At the DFT (r2SCAN) level, indium phosphide [F-43m, #216] (shear plane (111), shear direction [11-2], isotropic tension held at 2 GPa, remaining stresses relaxed, with the hydrostatically expanded crystal as the stress and strain reference) shows a ρv² of the slowest elastic wave under 35% shear strain of 3.9 GPa.

According to detailed balance with unit sticking on r2SCAN+rVV10//rev-vdW-DF2, adsorbed Al(Me-amd)I2 on IrAl(110) with Al/Ir termination (Me-amd: N,N'-dimethylacetamidinate) (remark: the same calculation in rev-vdW-DF2 missed its lab check on binding energies; an adsorbate has partly split; some starts fell apart, so it may be short-lived) has a desorption rate constant at 200 °C, log10(k/s⁻¹) of -9.0, a desorption rate constant at 300 °C, log10(k/s⁻¹) of -3.7 and a desorption rate constant at 400 °C, log10(k/s⁻¹) of -0.1.

According to r2SCAN+rVV10//rev-vdW-DF2, cleavage of fluorine from surface-bound SiH3F, with SiH3 and F both staying adsorbed, on tetragonal MoSi2(112) terminated by silicon (remark: not checked against measurements) has an energy change of the surface reaction, each species adsorbed on its own of -1.27 eV.

At the harmonic transition-state theory on optB88-vdW//rev-vdW-DF2 level, the elementary step Mo(NH2)F3* → Mo(NH)F3* + H* on β-Mo2N(001) (Mo/N termination) (remark: the same calculation in rev-vdW-DF2 missed its lab check on barriers; the program warned about an electronic state) shows a 200 °C forward rate constant, log10(k/s⁻¹) of 2.4, a 300 °C forward rate constant, log10(k/s⁻¹) of 4.3, a 400 °C forward rate constant, log10(k/s⁻¹) of 5.6 and a 300 °C reverse rate constant per site at unit coverages, log10(k/s⁻¹) of 1.6.

At the r2SCAN on HSE06 geometries level, hydrogen in an interstitial position adjacent to hydrogen in an interstitial position in aluminum nitride (charge -1, spin 1/2, about C3v symmetry, nucleus: Al with 4 N at 1.84 to 1.91 Å, 3.97 Å from the atom with the most spin, mean of 3 alike) (remark: this charge is never the stable one; the isotropic part lacks core polarization) shows an isotropic hyperfine parameter a for ²⁷Al of 44.7 MHz and a ²⁷Al anisotropic hyperfine constant b (A∥ = a + 2b) of 4.03 MHz.

According to PBEsol ΔSCF on r2SCAN+rVV10 geometries, a C atom (bonded to 3 H and Al; C-Al 1.95 Å) of intact adsorbed AlMe3 on bare, unpassivated amorphous InGaZnO4 (θ = 0.86 nm⁻²) (remark: not checked against measurements; one small patch, and a learned potential made the glass; at best metastable, as a reacted form is lower) has a ΔEB(C 1s) relative to gaseous Me3Al (reference C bound to 3 H and Al) of -0.52 eV.

At the r2SCAN + T-matrix and Boltzmann transport level, oxygen replacing carbon in 4H-silicon carbide (4H stacking, hexagonal C position, uncharged defect, O relaxed off-centre, N_def = 1·10²⁰ cm⁻³, orientation-averaged) (remark: this method missed its lab check; rough, as a distortion around the defect is nearly unstable) shows a lattice thermal conductivity κL at 200 K of 148 W/m·K, a lattice thermal conductivity κL at 400 K of 96.8 W/m·K and a lattice thermal conductivity κL at 600 K of 74.5 W/m·K.

According to DFT (LDA), a rutile-type TiO2–HfO2 superlattice with (110) interfaces (alternating 1 and 1 cation layers, stress-free, space group Pm, axes of the ideal rutile cell with a ≤ b) (remark: not checked against measurements; undoped rutile TiO2 comes out much too soft) has an average polar shift of Ti in the a direction of 0.126 Å, a b component of the average Ti polar displacement of 0.126 Å and a mean Ti polar displacement ⟨uc⟩ of 0.089 Å.

At the transition-state theory on r2SCAN+rVV10 level, the reaction SiH4(g) → SiH3* + H* (dissociative adsorption) at the two atoms of one dimer (bare Si and bare Si) on clean dimer-reconstructed Si(001)-2×1, four dimers per supercell (1.18 nm² supercell) (remark: this method missed its lab check on barriers) shows a log10 k_ads→TS (k in s⁻¹) at 800 °C of 11.0 and a log10 k_ads→TS (k in s⁻¹) at 1000 °C of 11.1.

According to transition-state theory on r2SCAN+rVV10, butanethiol adsorbed on Mo(110) with a (2×1) overlayer of 0.5 ML O in threefold hollow sites (1.12 nm² supercell, gas pressure 10 Pa) (remark: not checked against measurements) has a log10 θeq of the intact molecule at 250 °C, neglecting reactions of -0.6.

At the scalar-relativistic r2SCAN level, the hydrogen–krypton neutral-atom pair in isolation (lowest state found, φ defined by V(r) = (Z_1Z_2e²/4πε_0r)φ(r)) (remark: not checked against measurements) shows a screening function at r = 2 Å of 0.00145, a screening function at r = 2.2 Å of 0.000796, a screening function at r = 2.4 Å of 0.000407 and a screening function at r = 2.6 Å of 0.000180.

According to r2SCAN+rVV10 on rev-vdW-DF2 geometries, an ordered monolayer of the carboxylic acid C3H6O2 (R-COOH → RCOO* + H*, R = ethyl, H* on a surface anion) on TiO2 (anatase, (101) surface, no adsorbates) (areal density 5.17 nm⁻², 2-molecule supercell) (remark: this kind of calculation missed its lab check; such changes were mostly too negative; protons moved, so the layer isn't quite the equation's product) has a work function change upon coating (vacuum level shift, no band bending) of -1.75 eV.

At the DFT (r2SCAN) level, interstitial H in amorphous In-Ga-Zn oxide (In:Ga:Zn = 5:1:3) (charge -1, as a hydroxyl whose O is bonded to In at 2.25 Å, In at 2.27 Å, In at 2.34 Å, with the next O 1.72 Å from H) (remark: a learned potential made the glass; this method's wavenumbers just missed their lab check) shows an O-H stretching vibration wavenumber without anharmonic correction of 3301 cm-1, an O–H bond length of 0.986 Å and a Bader charge of the hydrogen atom of 0.59 e.

At the scalar-relativistic ωB97M-V level, the palladium–indium neutral-atom pair in isolation (lowest electronic state found, head-on collision, vs. center-of-mass energy) (remark: not checked against measurements) shows a minimum internuclear distance at a collision energy of 1 eV of 1.981 Å, a minimum internuclear distance at a collision energy of 3 eV of 1.883 Å, a minimum internuclear distance at a collision energy of 10 eV of 1.704 Å, a minimum internuclear distance at a collision energy of 30 eV of 1.488 Å, a minimum internuclear distance at a collision energy of 100 eV of 1.217 Å and a minimum internuclear distance at a collision energy of 300 eV of 0.959 Å.

According to r2SCAN + SOC, OsSi [Pm-3m] (r2SCAN structure) has an average carrier speed at the Fermi level of 10.4 ×10⁵ m/s.

According to RPBE, tantalum [Im-3m, #229] (tensile loading in the [100] direction, uniaxial stress state) has a true stress at 15% tensile strain of 12.2 GPa, a true stress at 16.6% tensile strain of 12.4 GPa, a true stress at 17.5% tensile strain of 12.3 GPa, a true stress at 18.1% tensile strain of 12.1 GPa, a true stress at 18.8% tensile strain of 11.7 GPa and a true stress at 20% tensile strain of 10.9 GPa.

According to hybrid DFT (HSE06), a substitutional tellurium dopant in germanium has a dNN(Te–Ge) at q = +1 of 2.68 Å and a Te displacement from the ideal lattice site, charge state +1 of 0.04 Å.

According to hybrid DFT (HSE06), titanium replacing tungsten in 2H-tungsten diselenide (remark: this method missed its lab check) has a lowest stable charge state of -2 e.

At the r2SCAN ΔSCF on r2SCAN+rVV10 geometries level, a surface In atom (bonded to 4 F and 2 O; 1.3 Å below the surface's top heavy atom) of fluorinated bixbyite In2O3(111), with 10.1 F per nm² (remark: its lab check passed, but had no case like this; one of several forms of this termination) shows an In 3d5/2 binding energy shift relative to the substrate peak of 1.15 eV, an initial-state In 3d5/2 chemical shift referenced to the substrate signal of 0.68 eV and a final-state term of ΔEB(In 3d5/2) relative to the substrate peak of 0.47 eV.

According to CCSD(T)//ωB97X-D3(BJ), the gas-phase dissociative electron attachment e⁻ + ZnHEt → ZnH⁻ + C2H5 (remark: not checked against measurements) has a thermochemical onset at 0 K of 2.15 eV.

According to HSE06-D3(BJ)//r2SCAN+rVV10, an inhibitor layer of imidazole (bound by imidazole → imidazole*) on amorphous SiO2 surface with an OH density of 4.1 nm⁻² (surface cell area 1.45 nm²) (remark: r2SCAN+rVV10 missed its lab check on layers' densities and losses; one patch of a glass that a learned potential made; the slab has a lower form; this layer may not form) has a reaction energy per newly adsorbed molecule as the surface density rises from 4.1 to 4.8 molecules/nm² of -0.79 eV and a reaction energy per newly adsorbed molecule as the surface density rises from 4.8 to 5.5 molecules/nm² of 0.21 eV.

According to hybrid DFT (HSE06), carbon replacing oxygen in m-hafnium oxide (charge +1, spin 1/2, on the O site with 3 Hf at a mean 2.08 Å, about C1 symmetry, nucleus: O with 1 C at 1.46 Å and 3 Hf at 2.20 to 2.22 Å, 1.46 Å from the atom with the most spin) has a smallest-magnitude principal value of the ¹⁷O hyperfine tensor of 0.12 MHz, a principal component of A(¹⁷O) with the second-largest magnitude of 1.89 MHz, an oxygen-17 hyperfine interaction tensor eigenvalue farthest from zero of -32.8 MHz and a core spin-polarisation contribution to A_iso(¹⁷O) of 7.92 MHz.

At the binary-encounter-Bethe (BEB) theory on Hartree-Fock orbitals with an ωB97M-V threshold level, gaseous GeCl2(OH) (name: dichloro(hydroxo)germanium) (remark: not checked against measurements) shows a maximum total EI cross section of 10.5 Å² and an electron energy at which the ionization cross section peaks of 74 eV.

According to ωB97M-V//ωB97X-D3(BJ), the reaction Ru(CO)3(PH3)⁺(g) → Ru(CO)3(g) + PH3⁺(g) (remark: not checked against measurements) has a dissociation energy D_0 of 4.69 eV.

At the DFT (r2SCAN) level, amorphous Si3N4 with one added Sb atom (charge state 0, averaged over cells) (remark: not checked against measurements; a learned potential made the glass; a saddle is unconfirmed; the guest binds to a flaw of the glass in some cells; a lower path may be missing) shows a diffusion barrier for 10 Å of travel starting at the global-minimum site of 5.55 eV.

According to RPBE//r2SCAN+rVV10, the reaction Cl(g) → Cl(surface) on Ir(111), with a quarter layer of O in fcc hollows (2×2), after adsorbing 3.9 Cl per nm² (1.02 nm² supercell) (remark: r2SCAN+rVV10 missed its lab check) has an average ΔE of reaction over the coverage range from zero to the present coverage of -2.33 eV.

At the a collision-limit estimate on CCSD(T)//PBE0-D3(BJ) level, the gas-phase reaction ZnH(NMe2) → ZnH + NMe2 (remark: not checked against measurements) shows a maximum possible log10 k∞ at 200 °C, k∞ in s⁻¹ of -16.3, a maximum possible log10 k∞ at 300 °C, k∞ in s⁻¹ of -10.3 and a maximum possible log10 k∞ at 400 °C, k∞ in s⁻¹ of -6.1.

According to DFT (LDA), antipolar orthorhombic (Pbca) Hf0.5Zr0.5O2 with Ga on 6.25% of the cation sites and compensating vacancies on 1.56% of the O sites (clamped to the polar phase's (111) plane at -1% biaxial strain, in its own lowest orientation, one quasi-random Hf15Zr15Ga2O63 cell) (remark: not checked against measurements) has an energy relative to the polar orthorhombic Pca2_1 film of -6.0 meV per formula unit.

At the RPBE level, the jump of one host Si atom into a neighboring Si vacancy in LuSi [Cmcm] (4.13 Å jump with fractional vector -1, 0, 0) (remark: not checked against measurements) shows a migration barrier of 3.88 eV.

According to harmonic transition-state theory on r2SCAN+rVV10//rev-vdW-DF2, the elementary step CH3C(CH2)CH3* + * → CH3C(CH2)CH2* + H* on Cu(111) (remark: the same calculation in rev-vdW-DF2 missed its lab check on barriers) has a 200 °C forward rate constant, log10(k/s⁻¹) of 2.8, a 300 °C forward rate constant, log10(k/s⁻¹) of 4.5, a 400 °C forward rate constant, log10(k/s⁻¹) of 5.7, a 300 °C reverse rate constant per site at unit coverages, log10(k/s⁻¹) of 6.5 and a reactive sticking coefficient at 300 °C (log10) of -5.4.

At the r2SCAN+rVV10 on rescaled PBEsol geometries level, a surface step running in the [011] direction on the (100) facet with aluminum termination of nickel monoaluminide [Pm-3m, #221] (unreconstructed, one layer high, from the vicinal (3 -1 1) surface with terraces 6.1 Å wide, second lowest-energy edge termination in PBEsol at midway chemical potentials, whose least coordinated atom is Al with 6 neighbours, stoichiometric) (remark: rough, as it depends on the slab's thickness; such dipoles came out smaller than the few measured ones) shows an electric dipole moment of one repeat length of step (positive for work function change ΔΦ < 0) of 0.099 D.

According to r2SCAN+rVV10, carbon replacing indium in In3AlAs4 [P-43m, #215] (atomically ordered alloy) has a net atomic charge of C from Bader analysis, defect charge state +1 of -0.82 e and a net atomic charge of C from Bader analysis, defect charge state 0 of -0.71 e.